- BiSe₂ [C2/m, No. 12], temperature: 300: Boltzmann equation in PET-OMAD, on a structure that the potential relaxed and DFT didn't free path beyond which half of the heat is carried at 300 K by the Boltzmann equation in a learned potential 7.9 nm